DFT results

1. FeCo5 (10-10) surface in P-62m, 3.7 Å thick film: r2SCAN (remark: doubtful: it includes the strain energy of another functional's geometry) γ_surf 2.5 J/m2
2. Co3PtNi2 (11-20) surface in P3m1, 6.4 Å thick film: PET-OMat-S (machine-learned potential) γ_surf 2.2 J/m2